Dy6Co2Ga (space group Immm) was studied in r²SCAN, where its volume equals 23.9 Å³ per atom. Ba2Ni3CuSi2 (space group P3m1) was studied in r²SCAN, where its width of hyperbolic range equals 0.45 eV and its mean interband ε2 from 800 to 2500 nm equals 15. Within r²SCAN, Sc6P5Se (space group C2/m) is found to have a unscreened plasma energy of free electrons of 3.54 eV, a lowest plasmon of 0.88 eV, a width of clear window above plasmon of 0.06 eV, a sunlight absorbed by an opaque piece of 60 %, a daylight through a 10 nm film of 34 % and a width of hyperbolic range of 0.00 eV. Within r²SCAN, CoPd12In3 (space group P4/mmm) is found to have a mean Bader charge (Co) of 0.57 e, a mean Bader charge (Pd) of -0.26 e and a mean Bader charge (In) of 0.85 e.